RPBE on rescaled r2SCAN geometries gives a freestanding 2.99-nm-thick (111)-oriented thin film of Al (aluminium) (Fm-3m, No. 225) (thickness of 13 atomic planes) (remark: this method missed its lab check on elements' work functions) a work function of 3.96 eV.

PBEsol on rescaled r2SCAN geometries gives a freestanding [0001]-oriented nanowire, 0.56 nm in diameter, of Pd2Si (dipalladium silicide) (P-62m, No. 189) (6-atom Pd4Si2 repeat unit) (remark: this method missed its lab check on elements' work functions; partly reconstructed from the ideal cut) a work function of 4.09 eV.

rev-vdW-DF2 predicts that F-covered NbSi2(10-12) surface with Si termination (atomic F adlayer) (supercell area of 1.53 nm²) (remark: the surface itself rearranges; may be far too high, as forms that rebuild the surface were set aside) has a Φ(θ = 16.3 nm⁻²) of 6.32 eV, an average Bader charge per adsorbate at a coverage of 16.3 nm⁻² of -0.84 e, a Φ(θ = 17.6 nm⁻²) of 6.42 eV, an average Bader charge per adsorbate at a coverage of 17.6 nm⁻² of -0.84 e, a Φ(θ = 19.6 nm⁻²) of 6.35 eV and an average Bader charge per adsorbate at a coverage of 19.6 nm⁻² of -0.84 e.

rev-vdW-DF2 gives an adlayer of dmap on Al-terminated θ-CuAl2(001) (1.83 nm² cell, dmap: 1-dimethylamino-2-propoxide) (remark: the surface itself rearranges; may be far too high, as forms that rebuild the surface were set aside) a Φ(θ = 4.4 nm⁻²) of 2.68 eV.

rev-vdW-DF2 gives an adlayer of OH on Ni-terminated δ-Ni2Si(100) (axes b < a < c) (1.05 nm² cell) (remark: the surface itself rearranges; at best metastable in rev-vdW-DF2) a Φ(θ = 12.4 nm⁻²) of 4.80 eV and an average Bader charge per adsorbate at a coverage of 12.4 nm⁻² of -0.67 e.

rev-vdW-DF2 gives atomic I adlayer on Ir(111) (supercell area of 1.03 nm²) a Φ(θ = 3.9 nm⁻²) of 4.31 eV, an average Bader charge per adsorbate at a coverage of 3.9 nm⁻² of 0.00 e, a Φ(θ = 4.8 nm⁻²) of 4.37 eV, an average Bader charge per adsorbate at a coverage of 4.8 nm⁻² of -0.03 e, a Φ(θ = 5.8 nm⁻²) of 4.55 eV and an average Bader charge per adsorbate at a coverage of 5.8 nm⁻² of -0.04 e.

PBEsol on rescaled r2SCAN geometries predicts that a free-standing 1.34 nm diameter [110] nanowire of NiSi2 (Fm-3m) (41 atoms per repeat, as Ni14Si27) (remark: this method missed its lab check on elements' work functions) has a work function of 4.67 eV.

DFT-r2SCAN predicts that a freestanding 1.15-nm-thick (111)-oriented thin film of Ta (elemental tantalum) (Im-3m, No. 229) (thickness of 12 atomic planes) (remark: this method missed its lab check on elements' work functions; magnetic here, unlike the bulk, perhaps spuriously) has a work function of 3.86 eV.